Q: What does DD-PBE0 on HSE06 geometries give for Cu on Ti's site in rutile TiO2 (P42/mnm) (charge -1, spin 1, about D2h symmetry, nucleus: Ti with 6 O at 1.90 to 1.99 Å, 2.92 Å from the atom with the most spin, mean of 2 alike) (remark: not checked against measurements)?
A: The ⁴⁷Ti QCC is -18.2 MHz.